Simulation summary

- BaCaTaNbO6 [F-43m, #216], constrained to the BaSrTaNbO6 lattice: HISS+SOC D(E) averaged from about 0.2 eV below to about 0.2 eV above E_F 0.240 states/eV per atom
- CrCo6Sn intermetallic [P4/mmm, #123]: BLYP+SOC D(E) averaged from about 0.2 eV below to about 0.2 eV above E_F 1.079 states/eV per atom, largest atomic spin magnetic moment 0.001 μB
- Pd2Pt2Al intermetallic [I4/mmm, #139]: WC+SOC D(E) averaged from about 0.2 eV below to about 0.2 eV above E_F 0.796 states/eV per atom
- MnPt7 [I4/mmm], +1.5% uniaxial strain along [110], other dimensions held: DFT-PBEsol D(E) averaged from about 0.2 eV below to about 0.2 eV above E_F 1.152 states/eV per atom, near-E_F spin polarization 22.28 %, largest atomic spin magnetic moment 3.672 μB, ΔE vs. the undeformed cell 3.810 meV atom⁻¹, axial stress under uniaxial loading (tensile positive) 5.559 GPa